With DFT (PBEsol), we obtain for HfNi2Ru4Zn in Amm2 (-0.75% biaxial strain in the (001) plane) a volume of 13.4 Å³ per atom.